Calculated properties

## orthorhombic Pt3MoSe6Te2 [Pmm2, orthorhombic]
r²SCAN+D3(BJ) results
density of states within about 0.4 eV of the Fermi level: 0.570 states/eV per atom

## hexagonal Mg2Ga [P-62c, hexagonal], external pressure of 2 GPa
r²SCAN results
density of states within about 0.4 eV of the Fermi level: 0.305 states/eV per atom

## monoclinic ScICl [C2/m, monoclinic]
TM results
density of states within about 0.4 eV of the Fermi level: 0.745 states/eV per atom

## tetragonal FePd3 [P4/mmm, tetragonal]
LDA (VWN) results
density of states within about 0.4 eV of the Fermi level: 1.079 states/eV per atom
largest spin moment on one atom: 3.240 μB
experimental value: FePd3 (Cu3Au type, Pm-3m): ordered moment 2.72 μB (for Fe, ordered state)